Relaxed structures from a DFT study of Mg on Si's site at the C core of the basal 90° Shockley partial in SiC (P63mc)

They can include metastable forms and reference structures, such as a clean host or a free molecule. Learned potentials proposed many of the starting structures, and made any amorphous part.

The defect in the dipole's cell (C448MgSi447, charge +2), relaxed in r2SCAN:
896
Lattice="19.5527 -20.1928 -1.5565 17.7566 20.1928 1.5522 0 0 12.3107" pbc="T T T"
C 8.902 -5.511 -0.069
C 17.575 -17.964 -0.013
Si 19.366 -17.337 -0.007
C 19.452 -15.447 -0.008
Si 15.938 -14.794 -0.011
Si 21.239 -14.817 -0.008
C 15.97 -12.907 -0.011
C 21.282 -12.917 -0.01
Si 14.206 -12.277 -0.012
Si 19.511 -12.285 -0.01
Si 24.85 -12.298 -0.015
C 14.206 -10.406 -0.013
C 19.521 -10.395 -0.011
C 24.863 -10.39 -0.012
Si 12.432 -9.797 -0.016
Si 17.744 -9.766 -0.011
Si 23.082 -9.75 -0.01
Si 28.433 -9.756 -0.014
C 12.416 -7.925 -0.022
C 17.723 -7.875 -0.011
C 23.076 -7.841 -0.009
C 28.443 -7.827 -0.008
Si 8.889 -7.364 -0.039
Si 14.178 -7.295 -0.014
Si 19.492 -7.241 -0.01
Si 24.858 -7.196 -0.008
Si 30.236 -7.206 -0.016
C 14.14 -5.421 -0.012
C 19.439 -5.351 -0.008
C 24.831 -5.283 -0.003
C 30.262 -5.287 -0.02
Si 10.664 -4.911 -0.026
Si 5.414 -4.82 -0.027
Si 15.882 -4.756 -0.008
Si 21.203 -4.706 -0.009
Si 32.083 -4.691 -0.012
Si 26.62 -4.622 0.029
C 10.69 -3.082 -0.022
C 5.501 -2.922 -0.028
C 15.782 -2.864 -0.001
C 21.089 -2.81 -0.011
C 32.164 -2.783 -0.016
Si 13.997 -2.271 0.004
Si 3.792 -2.243 0.006
Si 19.268 -2.199 -0.006
Si 24.648 -2.122 0.011
Si 30.377 -2.114 -0.028
C 13.764 -0.383 0.02
C 19.056 -0.314 -0.003
C 36.007 -0.303 -0.004
C 26.567 -2.684 0.086
C 4.051 -0.342 0.067
Si 11.949 0.185 0.087
Si 5.861 0.288 0.054
Si 27.182 0.545 0.353
Mg 9.246 0.259 1.045
C 8.116 -3.022 1.353
Si 25.067 0.538 1.418
C 20.227 -17.977 1.535
Si 22.031 -17.352 1.541
C 22.116 -15.46 1.533
C 16.804 -15.433 1.528
Si 18.582 -14.805 1.529
Si 23.914 -14.837 1.53
C 13.325 -12.886 1.527
C 18.623 -12.912 1.528
C 23.951 -12.929 1.527
Si 16.857 -12.282 1.527
Si 22.176 -12.288 1.529
C 11.55 -10.415 1.525
C 16.861 -10.4 1.527
C 22.19 -10.39 1.529
C 27.539 -10.399 1.526
Si 9.774 -9.813 1.522
Si 15.087 -9.781 1.526
Si 20.408 -9.76 1.529
Si 25.759 -9.748 1.528
C 9.768 -7.948 1.509
C 15.067 -7.9 1.525
C 20.393 -7.86 1.529
C 25.763 -7.827 1.531
Si 11.537 -7.339 1.524
Si 16.828 -7.26 1.528
Si 22.168 -7.224 1.53
Si 27.55 -7.187 1.535
C 11.519 -5.479 1.528
C 6.271 -5.447 1.51
C 16.777 -5.375 1.531
C 22.121 -5.328 1.531
C 27.558 -5.266 1.546
Si 8.053 -4.889 1.452
Si 13.258 -4.809 1.529
Si 18.53 -4.728 1.531
Si 23.893 -4.677 1.533
Si 29.385 -4.659 1.533
C 2.897 -2.865 1.538
C 13.189 -2.931 1.542
C 18.416 -2.834 1.533
C 23.779 -2.78 1.534
C 29.454 -2.758 1.533
Si 6.408 -2.397 1.498
Si 11.422 -2.351 1.531
Si 16.614 -2.221 1.54
Si 21.94 -2.177 1.532
Si 33.117 -2.176 1.528
C 21.697 -0.292 1.529
C 33.354 -0.281 1.505
Si 19.892 0.329 1.538
Si 35.16 0.339 1.527
Si 29.929 0.402 1.518
C 14.37 2.168 1.549
C 19.723 2.22 1.541
C 8.872 2.267 1.475
Si 10.686 2.76 1.535
Si 16.144 2.817 1.544
Si 21.464 2.868 1.539
Si 31.859 2.897 1.543
C 5.242 4.711 1.542
C 10.682 4.673 1.537
C 16.06 4.708 1.543
C 21.393 4.75 1.544
C 31.92 4.779 1.543
Si 7.05 5.335 1.519
Si 12.46 5.317 1.542
Si 17.831 5.353 1.542
Si 23.142 5.406 1.549
Si 28.425 5.459 1.547
C 7.073 7.248 1.532
C 12.442 7.23 1.542
C 17.795 7.249 1.543
C 23.117 7.283 1.545
C 28.425 7.32 1.541
Si 10.654 7.86 1.54
Si 16.009 7.867 1.543
Si 21.339 7.888 1.543
Si 26.65 7.915 1.546
C 10.658 9.778 1.543
C 16.006 9.764 1.544
C 21.329 9.767 1.541
C 26.644 9.775 1.536
Si 14.229 10.402 1.544
Si 19.557 10.396 1.542
Si 24.868 10.38 1.538
C 14.253 12.31 1.547
C 19.575 12.289 1.543
C 24.87 12.25 1.532
Si 16.042 12.929 1.546
Si 21.35 12.897 1.54
C 16.099 14.826 1.548
C 21.396 14.784 1.54
Si 17.894 15.449 1.548
Si 27.659 -2.102 1.6
C 11.17 -0.534 1.594
C 1.348 -0.314 1.55
C 16.386 -0.335 1.554
Si 3.146 0.317 1.567
Si 14.558 0.276 1.579
C 3.344 2.203 1.554
C 30.082 2.289 1.556
C 24.914 2.383 1.551
Si 5.162 2.82 1.558
Si 26.662 2.997 1.597
C 26.664 4.846 1.571
C 18.008 17.349 1.554
Si 16.256 17.994 1.552
C 28.154 -0.241 1.716
C 6.86 -0.555 1.827
C 8.05 -0.624 2.7
Si 8.838 -2.409 2.927
Si 8.886 -7.351 3.044
C 8.885 -5.487 3.02
Si 24.683 -2.124 3.044
C 30.801 -0.25 3.016
C 24.41 -0.239 3.002
Si 22.548 0.363 3.049
Si 7.927 2.795 2.986
C 17.572 -17.964 3.066
Si 19.362 -17.337 3.071
C 19.449 -15.447 3.069
Si 15.948 -14.781 3.067
Si 21.237 -14.816 3.07
C 15.976 -12.9 3.067
C 21.281 -12.917 3.068
Si 14.209 -12.279 3.068
Si 19.51 -12.285 3.068
Si 24.851 -12.298 3.065
C 14.208 -10.409 3.066
C 19.52 -10.395 3.068
C 24.864 -10.389 3.067
Si 12.435 -9.802 3.063
Si 17.743 -9.768 3.067
Si 23.083 -9.75 3.068
Si 28.433 -9.755 3.067
C 12.423 -7.935 3.059
C 17.722 -7.876 3.067
C 23.077 -7.841 3.069
C 28.443 -7.826 3.075
Si 14.18 -7.294 3.064
Si 19.491 -7.242 3.068
Si 24.859 -7.198 3.069
Si 30.236 -7.206 3.076
C 14.142 -5.42 3.066
C 19.438 -5.352 3.07
C 24.833 -5.286 3.069
C 30.264 -5.287 3.084
Si 10.633 -4.858 3.054
Si 5.42 -4.818 3.06
Si 15.881 -4.752 3.07
Si 21.201 -4.708 3.07
Si 32.089 -4.698 3.074
Si 26.622 -4.624 3.074
C 10.591 -2.971 3.067
C 5.517 -2.922 3.059
C 15.777 -2.859 3.077
C 21.084 -2.814 3.07
C 32.181 -2.799 3.078
C 26.574 -2.688 3.074
Si 13.987 -2.257 3.083
Si 3.797 -2.243 3.071
Si 19.266 -2.2 3.073
Si 30.409 -2.12 3.07
C 13.694 -0.375 3.136
C 4.003 -0.34 3.092
C 19.049 -0.316 3.071
C 36.002 -0.301 3.075
Si 0.503 0.326 3.092
Si 17.243 0.31 3.082
Si 32.56 0.367 3.055
C 11.636 2.103 3.082
C 6.059 2.167 3.082
C 17.065 2.202 3.08
C 22.353 2.248 3.08
C 32.706 2.256 3.077
C 27.525 2.375 3.144
Si 13.434 2.773 3.086
Si 18.82 2.843 3.077
Si 24.067 2.933 3.1
Si 34.484 2.874 3.077
Si 29.277 3.001 3.089
C 7.934 4.697 3.058
C 13.368 4.675 3.081
C 18.737 4.729 3.08
C 24.029 4.801 3.098
C 29.298 4.849 3.081
Si 9.752 5.297 3.071
Si 15.149 5.331 3.083
Si 20.495 5.375 3.081
Si 25.78 5.447 3.104
Si 31.069 5.436 3.081
C 9.756 7.222 3.08
C 15.118 7.236 3.082
C 20.461 7.263 3.081
C 25.769 7.311 3.089
Si 7.975 7.876 3.076
Si 13.331 7.862 3.082
Si 18.68 7.878 3.081
Si 23.992 7.904 3.084
Si 29.31 7.916 3.081
C 13.332 9.769 3.084
C 18.672 9.766 3.081
C 23.984 9.77 3.078
Si 11.554 10.421 3.083
Si 16.898 10.398 3.082
Si 22.212 10.391 3.079
C 11.57 12.346 3.086
C 16.921 12.299 3.084
C 22.222 12.275 3.078
Si 18.702 12.918 3.083
Si 23.997 12.867 3.071
Si 13.368 12.951 3.084
C 18.759 14.811 3.085
C 13.414 14.853 3.085
Si 20.543 15.428 3.082
Si 15.224 15.466 3.087
C 15.329 17.367 3.088
Si 18.913 17.981 3.093
Si 11.789 0.192 3.159
Si 5.773 0.309 3.179
Si 27.863 0.569 3.429
Si 8.335 0.286 4.383
C 8.057 -3.019 4.51
Si 29.981 0.541 4.487
C 8.778 2.121 4.522
C 20.227 -17.977 4.608
Si 22.03 -17.352 4.615
C 22.114 -15.46 4.608
C 16.802 -15.435 4.607
Si 18.581 -14.807 4.608
Si 23.912 -14.837 4.606
C 13.322 -12.892 4.606
C 18.622 -12.913 4.607
C 23.949 -12.93 4.604
Si 16.856 -12.282 4.607
Si 22.175 -12.289 4.606
C 11.551 -10.415 4.602
C 16.861 -10.4 4.607
C 22.19 -10.39 4.606
C 27.539 -10.401 4.604
Si 9.775 -9.813 4.597
Si 15.087 -9.78 4.605
Si 20.409 -9.759 4.606
Si 25.76 -9.748 4.606
C 9.769 -7.95 4.583
C 15.067 -7.898 4.604
C 20.395 -7.859 4.607
C 25.762 -7.825 4.609
Si 11.536 -7.335 4.59
Si 16.828 -7.26 4.606
Si 22.171 -7.221 4.608
Si 27.545 -7.178 4.614
C 6.26 -5.462 4.594
C 11.517 -5.472 4.585
C 16.777 -5.375 4.608
C 22.128 -5.323 4.608
C 27.536 -5.242 4.625
Si 8.026 -4.884 4.561
Si 13.258 -4.808 4.603
Si 18.53 -4.728 4.609
Si 23.905 -4.67 4.607
Si 29.34 -4.609 4.609
C 2.902 -2.859 4.612
C 13.19 -2.927 4.612
C 18.416 -2.835 4.612
C 23.814 -2.764 4.599
C 29.338 -2.631 4.605
Si 11.427 -2.376 4.628
Si 6.379 -2.301 4.616
Si 16.616 -2.22 4.615
Si 21.953 -2.175 4.603
Si 33.129 -2.177 4.609
C 1.369 -0.315 4.634
C 16.406 -0.334 4.62
C 21.702 -0.293 4.582
C 33.357 -0.282 4.606
Si 14.593 0.284 4.632
Si 19.892 0.33 4.601
Si 35.16 0.34 4.616
Si 25.115 0.394 4.594
C 3.363 2.195 4.639
C 14.389 2.176 4.619
C 19.719 2.22 4.615
C 24.957 2.287 4.63
C 30.136 2.387 4.621
Si 10.683 2.692 4.601
Si 5.189 2.808 4.645
Si 16.155 2.823 4.618
Si 21.458 2.868 4.616
Si 31.891 2.938 4.618
C 10.649 4.625 4.614
C 5.248 4.704 4.627
C 16.067 4.712 4.619
C 21.391 4.751 4.62
C 26.661 4.834 4.646
C 31.938 4.806 4.619
Si 7.054 5.329 4.606
Si 12.449 5.298 4.617
Si 17.835 5.356 4.619
Si 23.137 5.417 4.626
Si 28.424 5.449 4.63
C 7.074 7.245 4.617
C 12.433 7.218 4.619
C 17.797 7.251 4.62
C 23.114 7.29 4.622
C 28.425 7.314 4.622
Si 10.652 7.862 4.618
Si 16.011 7.869 4.62
Si 21.337 7.891 4.62
Si 26.65 7.913 4.624
C 10.658 9.779 4.622
C 16.007 9.766 4.621
C 21.328 9.769 4.618
C 26.644 9.772 4.614
Si 14.23 10.405 4.621
Si 19.557 10.397 4.62
Si 24.869 10.382 4.615
C 14.253 12.313 4.623
C 19.575 12.29 4.62
C 24.869 12.254 4.61
Si 16.042 12.93 4.623
Si 21.35 12.899 4.618
C 16.099 14.827 4.624
C 21.398 14.786 4.617
Si 17.894 15.451 4.624
C 18.008 17.352 4.63
Si 16.255 17.995 4.629
Si 27.386 -2.073 4.667
C 6.583 -0.39 4.715
Si 3.185 0.308 4.665
Si 26.665 2.978 4.671
C 11.021 -0.545 4.829
C 26.894 -0.234 4.78
C 9.488 -0.555 5.518
Si 8.983 -2.389 5.976
C 17.575 -17.965 6.142
Si 19.365 -17.338 6.147
C 19.451 -15.448 6.147
Si 15.938 -14.794 6.145
Si 21.237 -14.818 6.147
C 15.97 -12.907 6.144
C 21.281 -12.918 6.145
Si 14.206 -12.278 6.143
Si 19.51 -12.285 6.145
Si 24.85 -12.301 6.141
C 14.206 -10.407 6.142
C 19.521 -10.395 6.145
C 24.865 -10.392 6.144
Si 12.432 -9.797 6.141
Si 17.744 -9.766 6.144
Si 23.083 -9.752 6.145
Si 28.435 -9.755 6.143
C 12.417 -7.925 6.136
C 17.724 -7.875 6.144
C 23.077 -7.841 6.147
C 28.444 -7.826 6.148
Si 8.887 -7.361 6.119
Si 14.177 -7.29 6.142
Si 19.492 -7.241 6.146
Si 24.859 -7.197 6.148
Si 30.237 -7.205 6.14
C 8.896 -5.51 6.093
C 14.138 -5.413 6.145
C 19.441 -5.351 6.147
C 30.263 -5.286 6.135
Si 10.652 -4.897 6.134
Si 5.409 -4.817 6.132
Si 15.882 -4.753 6.147
Si 21.204 -4.707 6.146
Si 32.084 -4.691 6.144
C 10.657 -3.063 6.145
C 5.489 -2.928 6.132
C 21.09 -2.81 6.143
C 32.165 -2.783 6.139
Si 19.27 -2.199 6.148
Si 30.377 -2.114 6.127
C 24.252 -0.259 6.105
C 36.011 -0.303 6.148
C 30.643 -0.22 6.081
Si 22.492 0.357 6.132
Si 32.502 0.374 6.126
C 11.684 2.119 6.142
Si 7.945 2.752 6.114
C 7.95 4.663 6.139
C 24.831 -5.283 6.152
Si 26.62 -4.622 6.185
C 15.781 -2.861 6.154
C 26.567 -2.684 6.242
Si 13.998 -2.259 6.154
Si 3.79 -2.238 6.164
Si 24.648 -2.122 6.167
C 13.787 -0.371 6.177
C 4.051 -0.342 6.226
C 19.06 -0.313 6.15
Si 11.995 0.226 6.211
Si 0.502 0.326 6.165
Si 17.244 0.311 6.161
C 6.091 2.152 6.196
C 17.065 2.203 6.16
C 22.345 2.248 6.152
C 32.696 2.256 6.155
C 27.513 2.355 6.222
Si 13.464 2.794 6.152
Si 18.821 2.842 6.157
Si 24.063 2.937 6.152
Si 34.48 2.87 6.158
Si 29.268 2.953 6.175
C 13.378 4.687 6.157
C 18.738 4.729 6.159
C 24.027 4.802 6.158
C 29.292 4.82 6.167
Si 9.758 5.292 6.15
Si 15.157 5.338 6.157
Si 20.496 5.374 6.159
Si 25.779 5.445 6.178
Si 31.063 5.426 6.16
C 9.756 7.218 6.156
C 15.122 7.24 6.158
C 20.461 7.263 6.159
C 25.768 7.309 6.165
Si 7.977 7.876 6.154
Si 13.333 7.861 6.157
Si 18.68 7.878 6.159
Si 23.992 7.903 6.161
Si 29.31 7.917 6.159
C 13.334 9.767 6.159
C 18.672 9.766 6.159
C 23.983 9.77 6.155
Si 11.556 10.417 6.161
Si 16.898 10.399 6.16
Si 22.21 10.389 6.157
C 11.576 12.335 6.164
C 16.921 12.299 6.161
C 22.218 12.271 6.156
Si 13.371 12.948 6.164
Si 18.702 12.918 6.16
Si 23.992 12.861 6.15
C 13.42 14.85 6.167
C 18.759 14.812 6.161
Si 20.544 15.431 6.159
Si 15.228 15.465 6.165
C 15.337 17.366 6.168
Si 18.918 17.981 6.17
Si 5.915 0.259 6.306
Si 27.182 0.545 6.508
Si 9.418 0.216 7.348
C 8.073 -3.027 7.516
Si 8.034 -4.881 7.61
Si 25.066 0.538 7.574
C 8.966 2.105 7.581
C 20.226 -17.978 7.689
Si 22.029 -17.353 7.692
C 22.114 -15.461 7.687
C 16.804 -15.433 7.683
Si 18.582 -14.806 7.684
Si 23.911 -14.841 7.682
C 13.325 -12.886 7.683
C 18.622 -12.912 7.684
C 23.95 -12.933 7.681
Si 16.856 -12.282 7.682
Si 22.175 -12.29 7.684
C 11.55 -10.415 7.68
C 16.861 -10.4 7.682
C 22.19 -10.391 7.684
C 27.54 -10.401 7.68
Si 9.775 -9.812 7.677
Si 15.087 -9.781 7.681
Si 20.408 -9.76 7.684
Si 25.76 -9.749 7.683
C 9.769 -7.948 7.664
C 15.068 -7.899 7.678
C 20.393 -7.861 7.685
C 25.763 -7.827 7.686
Si 11.536 -7.334 7.678
Si 16.829 -7.26 7.682
Si 22.168 -7.224 7.685
Si 27.55 -7.187 7.691
C 6.26 -5.456 7.668
C 11.517 -5.473 7.68
C 16.779 -5.375 7.684
C 22.121 -5.329 7.686
C 27.558 -5.266 7.701
Si 13.251 -4.796 7.681
Si 18.532 -4.728 7.685
Si 23.893 -4.677 7.689
Si 29.385 -4.659 7.688
C 2.892 -2.869 7.695
C 13.176 -2.904 7.692
C 18.42 -2.834 7.687
C 23.78 -2.78 7.69
C 29.454 -2.758 7.688
Si 6.371 -2.364 7.675
Si 11.408 -2.319 7.675
Si 16.62 -2.219 7.692
Si 21.94 -2.176 7.687
Si 33.118 -2.177 7.682
C 11.159 -0.428 7.734
C 1.345 -0.316 7.707
C 16.401 -0.334 7.708
C 21.697 -0.292 7.684
C 33.355 -0.282 7.659
Si 3.147 0.309 7.724
Si 14.584 0.283 7.727
Si 19.892 0.33 7.694
Si 35.162 0.338 7.681
Si 29.929 0.402 7.673
C 3.348 2.198 7.711
C 14.381 2.176 7.704
C 19.722 2.221 7.696
C 30.082 2.289 7.711
C 24.913 2.383 7.706
Si 5.173 2.809 7.709
Si 10.756 2.764 7.674
Si 16.152 2.822 7.7
Si 21.464 2.868 7.695
Si 31.858 2.897 7.698
C 5.244 4.705 7.7
C 10.685 4.664 7.691
C 16.065 4.712 7.698
C 21.393 4.75 7.699
C 26.663 4.846 7.726
C 31.919 4.779 7.698
Si 7.053 5.32 7.675
Si 12.469 5.318 7.697
Si 17.834 5.356 7.697
Si 23.142 5.406 7.705
Si 28.425 5.459 7.702
C 7.075 7.238 7.689
C 12.442 7.228 7.698
C 17.796 7.251 7.698
C 23.117 7.283 7.701
C 28.425 7.32 7.697
Si 10.654 7.858 7.696
Si 16.011 7.87 7.698
Si 21.339 7.888 7.698
Si 26.65 7.915 7.702
C 10.658 9.776 7.699
C 16.007 9.765 7.699
C 21.329 9.766 7.696
C 26.644 9.774 7.692
Si 14.23 10.402 7.7
Si 19.557 10.395 7.698
Si 24.867 10.381 7.693
C 24.868 12.25 7.688
C 14.253 12.31 7.702
C 19.573 12.288 7.698
Si 16.042 12.929 7.701
Si 21.347 12.897 7.695
C 16.099 14.826 7.703
C 21.391 14.782 7.695
Si 17.895 15.45 7.702
C 18.011 17.349 7.707
Si 16.259 17.994 7.706
Si 27.659 -2.102 7.756
Si 26.662 2.997 7.753
C 6.727 -0.522 7.907
C 28.154 -0.241 7.871
C 8.239 -0.518 8.57
Si 8.818 -2.35 9.054
Si 7.94 2.731 9.144
C 17.571 -17.964 9.222
Si 19.361 -17.337 9.225
C 19.449 -15.447 9.224
Si 15.948 -14.782 9.223
Si 21.236 -14.816 9.224
C 15.976 -12.9 9.223
C 21.28 -12.917 9.223
Si 14.209 -12.279 9.223
Si 19.509 -12.285 9.223
Si 24.851 -12.3 9.216
C 14.208 -10.409 9.22
C 19.521 -10.395 9.223
C 24.865 -10.391 9.221
Si 12.435 -9.801 9.217
Si 17.743 -9.768 9.222
Si 23.083 -9.751 9.223
Si 28.434 -9.755 9.222
C 12.424 -7.934 9.211
C 17.723 -7.876 9.222
C 23.077 -7.841 9.224
C 28.443 -7.827 9.23
Si 8.887 -7.348 9.197
Si 14.18 -7.293 9.215
Si 19.491 -7.242 9.223
Si 24.859 -7.198 9.225
Si 30.237 -7.206 9.231
C 8.884 -5.485 9.17
C 14.143 -5.417 9.213
C 19.439 -5.352 9.225
C 24.833 -5.286 9.225
C 30.264 -5.287 9.239
Si 5.412 -4.822 9.216
Si 10.626 -4.844 9.196
Si 15.883 -4.752 9.222
Si 21.202 -4.708 9.225
Si 32.089 -4.698 9.229
Si 26.622 -4.624 9.23
C 5.5 -2.94 9.225
C 10.582 -2.949 9.201
C 15.783 -2.858 9.227
C 21.085 -2.814 9.226
C 32.182 -2.8 9.233
C 26.574 -2.688 9.23
Si 3.786 -2.25 9.234
Si 13.999 -2.256 9.229
Si 19.267 -2.201 9.229
Si 24.683 -2.124 9.199
Si 30.409 -2.12 9.225
C 19.05 -0.316 9.228
C 30.801 -0.25 9.171
C 36 -0.302 9.231
C 24.41 -0.239 9.158
Si 0.499 0.325 9.247
Si 17.246 0.31 9.24
Si 22.547 0.363 9.205
Si 32.561 0.367 9.21
C 6.064 2.131 9.235
C 11.662 2.115 9.243
C 17.065 2.202 9.238
C 22.353 2.248 9.235
C 32.706 2.256 9.232
Si 13.454 2.783 9.246
Si 18.82 2.844 9.234
Si 34.484 2.873 9.232
Si 29.277 3 9.245
C 7.95 4.647 9.193
C 13.373 4.68 9.238
C 18.737 4.73 9.236
C 29.298 4.848 9.237
Si 9.758 5.284 9.227
Si 15.154 5.335 9.238
Si 20.496 5.375 9.237
Si 31.069 5.436 9.236
C 9.755 7.212 9.234
C 15.12 7.238 9.237
C 20.461 7.263 9.237
C 25.768 7.31 9.244
Si 7.977 7.874 9.229
Si 13.331 7.861 9.239
Si 18.68 7.878 9.237
Si 23.992 7.903 9.239
Si 29.31 7.916 9.236
C 13.332 9.768 9.239
C 18.672 9.765 9.237
C 23.983 9.77 9.233
Si 11.554 10.421 9.238
Si 16.898 10.398 9.238
Si 22.211 10.389 9.235
C 11.57 12.346 9.241
C 16.92 12.298 9.239
C 22.219 12.271 9.233
Si 18.7 12.917 9.238
Si 23.992 12.865 9.226
Si 13.369 12.951 9.24
C 18.756 14.809 9.24
C 13.414 14.853 9.241
Si 20.54 15.426 9.237
Si 15.225 15.466 9.242
C 15.331 17.367 9.243
Si 18.912 17.979 9.249
C 13.721 -0.372 9.278
C 3.972 -0.349 9.269
Si 5.755 0.245 9.298
Si 11.868 0.215 9.303
C 27.525 2.375 9.3
Si 24.067 2.933 9.256
C 24.029 4.801 9.254
Si 25.779 5.447 9.26
Si 27.863 0.569 9.584
Si 8.338 0.228 10.349
C 8.065 -3.01 10.643
Si 29.981 0.541 10.642
C 9.77 -7.95 10.735
Si 11.536 -7.335 10.739
C 6.264 -5.462 10.748
C 11.519 -5.47 10.728
Si 8.031 -4.881 10.706
C 21.701 -0.293 10.739
Si 25.115 0.394 10.749
C 8.788 2.077 10.694
Si 7.055 5.319 10.746
C 20.225 -17.976 10.764
Si 22.027 -17.349 10.768
C 22.114 -15.459 10.762
C 16.802 -15.435 10.762
Si 18.581 -14.807 10.764
Si 23.912 -14.837 10.758
C 13.322 -12.892 10.761
C 18.622 -12.913 10.763
C 23.951 -12.93 10.756
Si 16.857 -12.281 10.762
Si 22.176 -12.289 10.76
C 11.551 -10.415 10.756
C 16.861 -10.4 10.762
C 22.19 -10.39 10.762
C 27.538 -10.402 10.757
Si 9.775 -9.814 10.751
Si 15.087 -9.78 10.759
Si 20.409 -9.759 10.762
Si 25.76 -9.748 10.761
C 15.067 -7.898 10.757
C 20.394 -7.859 10.762
C 25.761 -7.825 10.764
Si 16.828 -7.26 10.76
Si 22.17 -7.221 10.763
Si 27.545 -7.178 10.769
C 16.777 -5.375 10.762
C 22.128 -5.323 10.764
C 27.536 -5.242 10.78
Si 13.266 -4.818 10.753
Si 18.53 -4.728 10.764
Si 23.904 -4.67 10.762
Si 29.34 -4.609 10.765
C 2.895 -2.863 10.775
C 13.214 -2.94 10.758
C 18.416 -2.835 10.767
C 23.813 -2.764 10.755
C 29.338 -2.631 10.76
Si 11.461 -2.413 10.761
Si 6.385 -2.31 10.755
Si 16.616 -2.221 10.77
Si 21.952 -2.175 10.759
Si 33.128 -2.177 10.764
Si 27.386 -2.073 10.823
C 1.356 -0.316 10.797
C 16.403 -0.335 10.779
C 33.356 -0.283 10.761
Si 3.163 0.308 10.812
Si 14.591 0.281 10.793
Si 19.891 0.329 10.759
Si 35.158 0.339 10.772
C 3.358 2.194 10.791
C 14.385 2.173 10.783
C 19.718 2.22 10.772
C 24.957 2.286 10.785
C 30.136 2.387 10.776
Si 10.683 2.681 10.762
Si 5.184 2.798 10.781
Si 16.153 2.821 10.779
Si 21.458 2.868 10.772
Si 31.891 2.938 10.774
Si 26.665 2.978 10.826
C 10.648 4.616 10.772
C 5.249 4.695 10.776
C 16.066 4.71 10.776
C 21.391 4.751 10.776
C 26.661 4.833 10.801
C 31.938 4.806 10.774
Si 12.447 5.294 10.775
Si 17.835 5.355 10.776
Si 23.137 5.417 10.781
Si 28.424 5.448 10.785
C 7.073 7.239 10.759
C 12.432 7.215 10.775
C 17.797 7.25 10.776
C 23.113 7.29 10.778
C 28.425 7.313 10.777
Si 10.651 7.859 10.773
Si 16.01 7.868 10.776
Si 21.337 7.89 10.776
Si 26.651 7.913 10.78
C 10.658 9.777 10.776
C 16.007 9.765 10.777
C 21.327 9.768 10.774
C 26.644 9.772 10.769
Si 14.23 10.404 10.777
Si 19.556 10.395 10.776
Si 24.869 10.382 10.77
C 14.253 12.313 10.778
C 19.573 12.287 10.776
C 24.87 12.253 10.764
Si 16.042 12.929 10.778
Si 21.347 12.896 10.773
C 16.098 14.826 10.78
C 21.392 14.78 10.775
Si 17.893 15.45 10.78
C 18.006 17.351 10.787
Si 16.254 17.994 10.784
C 11.064 -0.572 10.896
C 6.621 -0.409 10.855
C 26.894 -0.234 10.935
C 9.603 -0.696 11.281
Si 9.028 -2.421 12.1
C 30.643 -0.22 12.236
C 24.252 -0.26 12.261
Si 0.495 0.327 12.324
Si 17.238 0.309 12.32
Si 22.492 0.357 12.288
Si 32.502 0.373 12.282
C 11.646 2.088 12.313
C 17.063 2.201 12.318
C 22.346 2.248 12.307
C 32.696 2.256 12.311
Si 7.935 2.772 12.288
Si 13.44 2.778 12.316
Si 18.82 2.841 12.314
Si 24.063 2.937 12.307
Si 34.48 2.871 12.314
Si 29.269 2.953 12.33
C 7.936 4.684 12.275
C 13.368 4.676 12.314
C 18.737 4.728 12.315
C 24.027 4.802 12.313
C 29.292 4.82 12.323
Si 9.752 5.292 12.307
Si 15.15 5.331 12.313
Si 20.496 5.373 12.315
Si 25.78 5.444 12.333
Si 31.063 5.426 12.315
C 9.755 7.218 12.31
C 15.119 7.235 12.314
C 20.461 7.262 12.315
C 25.768 7.309 12.321
Si 7.975 7.873 12.304
Si 13.332 7.86 12.313
Si 18.679 7.877 12.315
Si 23.992 7.903 12.317
Si 29.311 7.917 12.313
C 13.333 9.766 12.314
C 18.672 9.765 12.315
C 23.984 9.77 12.311
Si 11.556 10.416 12.315
Si 16.897 10.398 12.316
Si 22.211 10.389 12.312
C 11.576 12.335 12.319
C 16.92 12.298 12.317
C 22.22 12.271 12.311
Si 13.371 12.948 12.319
Si 18.701 12.917 12.316
Si 23.994 12.86 12.305
C 13.42 14.85 12.322
C 18.757 14.811 12.318
Si 20.541 15.428 12.316
Si 15.227 15.465 12.321
C 15.336 17.365 12.324
Si 18.913 17.979 12.329
C 6.077 2.15 12.353
C 27.514 2.355 12.377
